{"compound": "pristine (-111) facet of m-HfO2", "system": "C atom (bonded to 2 O and C, and to O of the surface) of intact adsorbed CF3COOH, surface coverage 0.76 nm⁻²", "method": "PBEsol ΔSCF on r2SCAN+rVV10 geometries", "remark": "not checked against measurements; at best metastable, as a reacted form is lower; a bond of the surface opens", "BE(C 1s) − BE(C 1s, C bonded to 2 O and C in CF3COOH gas) [eV]": -1.55}
{"compound": "α-cristobalite SiO2 (101) with silanol number α_OH = 4.9 nm⁻² (single silanols)", "system": "C atom (in C7H19HfN2O; bonded to 3 H and N; 3.1 Å above the adsorbate-free surface's top heavy atom) of the adsorbed product of the step O-Hf(NEtMe)3* + MeOH → O-Hf(NEtMe)2(OMe)* + HNEtMe (earlier: Hf(NEtMe)4 binds at O-H and loses NEtMe as HNEtMe), surface coverage 0.61 nm⁻²", "method": "PBEsol ΔSCF on r2SCAN+rVV10 geometries", "remark": "not checked against measurements; the product may have lower forms", "carbon 1s core-electron binding-energy shift relative to C bonded to 3 H and N in gaseous Hf(NEtMe)4, averaged over 4 such atoms [eV]": 0.30}
{"compound": "uncovered (111) face of copper", "system": "C atom (bonded to O and Ni) of intact adsorbed Ni(CO)4, surface coverage 1.14 nm⁻²", "method": "r2SCAN ΔSCF on r2SCAN+rVV10 geometries", "remark": "not checked against measurements", "C 1s BE shift (adsorbate-free surface WF added, ref. C bound to O and Ni in Ni(CO)4 gas) [eV]": -2.51, "initial-state part of the C 1s shift (relative to C bonded to O and Ni in gaseous Ni(CO)4, after adding the adsorbate-free surface's work function) [eV]": 0.54, "final-state (screening) part of the C 1s shift (relative to C bonded to O and Ni in gaseous Ni(CO)4, after adding the adsorbate-free surface's work function) [eV]": -3.05}
{"compound": "uncovered (0001) face of ruthenium", "system": "C atom (bonded to H, 2 C and Hf, and to Ru of the surface) of intact adsorbed HfCp2Cl2, surface coverage 0.99 nm⁻²", "method": "PBEsol ΔSCF on r2SCAN+rVV10 geometries", "remark": "not checked against measurements; partly dissociated, with a bond stretched by over 18%", "core-level C 1s binding-energy shift (relative to C bonded to H, 2 C and Hf in gaseous HfCp2Cl2, after adding the adsorbate-free surface's work function) [eV]": -0.95}
{"compound": "amorphous Al2O3 with 7.2 OH per nm²", "system": "C atom (in C12H33HfN4; bonded to 2 H, N and C; C-N 1.46 Å, C-C 1.53 Å; one of 3 alike) of reacted Hf(NEtMe)4 (turned into C12H33HfN4 (with H from the slab, on O)), coverage 0.45 per nm²", "method": "HSE06 ΔSCF on r2SCAN+rVV10 geometries", "remark": "not checked against measurements; one small patch, and a learned potential made the glass; the surface is metastable, as it has a lower form; other products may be lower", "XPS chemical shift of C 1s vs. C bonded to 2 H, N and C in Hf(NEtMe)4(g) [eV]": -0.03}